First-principles data

When TlPbIrO4 in Imma is calculated with r2SCAN meta-GGA, the interband ε2 (3 eV) is 3.2 and the interband ε2 (5 eV) is 4.6.
When Y2Ga3Al2 in Cmcm is calculated with r2SCAN meta-GGA, the interband ε2 (3 eV) is 16 and the interband ε2 (5 eV) is 7.4.
We ran r2SCAN meta-GGA on cubic Ag₃As (silver arsenide) in Pm3̄m and found that its interband ε2 (0.5 eV) is 22, its interband ε2 (0.75 eV) is 15, its interband ε2 (1 eV) is 9.0, its interband ε2 (1.25 eV) is 9.0, its interband ε2 (1.5 eV) is 9.7 and its interband ε2 (2 eV) is 15.
When orthorhombic U₂Os₂Zn in Immm is calculated with r2SCAN meta-GGA, the interband ε2 (0.5 eV) is 79, the interband ε2 (0.75 eV) is 48, the interband ε2 (1 eV) is 40, the interband ε2 (1.25 eV) is 36, the interband ε2 (1.5 eV) is 34 and the interband ε2 (2 eV) is 28.
When orthorhombic CaThB₈ in Cmmm is calculated with r2SCAN meta-GGA, the interband ε2 (3 eV) is 6.3 and the interband ε2 (5 eV) is 8.7.
We ran r2SCAN meta-GGA on orthorhombic Ag₂Au₇Al₂ in Imm2 and found that its interband ε2 (0.5 eV) is 136, its interband ε2 (0.75 eV) is 74, its interband ε2 (1 eV) is 46, its interband ε2 (1.25 eV) is 30, its interband ε2 (1.5 eV) is 19 and its interband ε2 (2 eV) is 11.
We ran r2SCAN meta-GGA on tetragonal HfZr₂As₂ in P4/mbm and found that its interband ε2 (0.5 eV) is 51, its interband ε2 (0.75 eV) is 52, its interband ε2 (1 eV) is 42, its interband ε2 (1.25 eV) is 33, its interband ε2 (1.5 eV) is 25 and its interband ε2 (2 eV) is 16.
We ran r2SCAN meta-GGA on orthorhombic LaGe (lanthanum monogermanide) in Cmcm and found that its interband ε2 (0.5 eV) is 28, its interband ε2 (0.75 eV) is 24, its interband ε2 (1 eV) is 20, its interband ε2 (1.25 eV) is 17, its interband ε2 (1.5 eV) is 17 and its interband ε2 (2 eV) is 16.
We ran r2SCAN meta-GGA on tetragonal Ca₂Pt₄Ge₃Sb in P4̄m2 and found that its interband ε2 (3 eV) is 6.0 and its interband ε2 (5 eV) is 7.5.
We ran r2SCAN meta-GGA on Ca3Ag3Au2 in P-62m and found that its interband ε2 (0.5 eV) is 53, its interband ε2 (0.75 eV) is 34, its interband ε2 (1 eV) is 28, its interband ε2 (1.25 eV) is 31, its interband ε2 (1.5 eV) is 21 and its interband ε2 (2 eV) is 9.0.
When hexagonal YMg₃Pd₂ in P6/mmm is calculated with r2SCAN meta-GGA, the interband ε2 (3 eV) is 7.5 and the interband ε2 (5 eV) is 3.7.
We ran r2SCAN meta-GGA on CaCuSi in P-6m2 and found that its interband ε2 (0.5 eV) is 0.45, its interband ε2 (0.75 eV) is 6.2, its interband ε2 (1 eV) is 19, its interband ε2 (1.25 eV) is 20, its interband ε2 (1.5 eV) is 15 and its interband ε2 (2 eV) is 13.
When Ba2ZnIn4Ga3 in P-4m2 is calculated with r2SCAN meta-GGA, the interband ε2 (0.5 eV) is 60, the interband ε2 (0.75 eV) is 29, the interband ε2 (1 eV) is 22, the interband ε2 (1.25 eV) is 21, the interband ε2 (1.5 eV) is 22 and the interband ε2 (2 eV) is 26.
When cubic LaYPt₄ in F4̄3m is calculated with r2SCAN meta-GGA, the interband ε2 (0.5 eV) is 62, the interband ε2 (0.75 eV) is 68, the interband ε2 (1 eV) is 49, the interband ε2 (1.25 eV) is 26, the interband ε2 (1.5 eV) is 27 and the interband ε2 (2 eV) is 31.
We ran r2SCAN meta-GGA on orthorhombic Nb₃Ru₅ in Cmmm and found that its interband ε2 (3 eV) is 34 and its interband ε2 (5 eV) is 15.
When monoclinic Ta₆NbW₂ in C2/m is calculated with r2SCAN meta-GGA, the interband ε2 (0.5 eV) is 97, the interband ε2 (0.75 eV) is 61, the interband ε2 (1 eV) is 30, the interband ε2 (1.25 eV) is 17, the interband ε2 (1.5 eV) is 13 and the interband ε2 (2 eV) is 16.
When monoclinic RhBiAs in P2₁/c is calculated with r2SCAN meta-GGA, the interband ε2 (3 eV) is 27 and the interband ε2 (5 eV) is 9.2.
We ran r2SCAN meta-GGA on Rh2PdGe2 in P4/mbm and found that its interband ε2 (0.5 eV) is 41, its interband ε2 (0.75 eV) is 34, its interband ε2 (1 eV) is 33, its interband ε2 (1.25 eV) is 32, its interband ε2 (1.5 eV) is 24 and its interband ε2 (2 eV) is 12.
We ran r2SCAN meta-GGA on tetragonal SrRh₂Zn₂B in P4/mmm and found that its interband ε2 (0.5 eV) is 9.5, its interband ε2 (0.75 eV) is 15, its interband ε2 (1 eV) is 19, its interband ε2 (1.25 eV) is 21, its interband ε2 (1.5 eV) is 20 and its interband ε2 (2 eV) is 13.
We ran r2SCAN meta-GGA on tetragonal Au₈Zn₅Ga in I4̄ and found that its interband ε2 (3 eV) is 3.9 and its interband ε2 (5 eV) is 4.8.
We ran r2SCAN meta-GGA on BaNi3Ag2 in P6/mmm and found that its interband ε2 (3 eV) is 11 and its interband ε2 (5 eV) is 3.8.
When cubic Ba₆Sn₂OS in Fm3̄m is calculated with r2SCAN+rVV10, the interband ε2 (3 eV) is 9.0 and the interband ε2 (5 eV) is 3.4.
We ran r2SCAN meta-GGA on rhombohedral Ti₂Cr₃Fe in R3̄m and found that its interband ε2 (3 eV) is 21 and its interband ε2 (5 eV) is 9.8.
We ran r2SCAN meta-GGA on tetragonal HfNi₄Ga₃ in P4/mmm and found that its interband ε2 (3 eV) is 13 and its interband ε2 (5 eV) is 11.